At the PET-OMat-S (machine-learned potential) level, Ca₃Pd₄Bi₂ [C2/m, No. 12] (remark: without LO-TO splitting) shows a highest-frequency Γ mode without LO–TO splitting of 198 cm⁻¹. According to r2SCAN, Co₂Al₃ [I4/mmm, No. 139] (remark: without LO-TO splitting) has a highest-frequency Γ mode without LO–TO splitting of 424 cm⁻¹.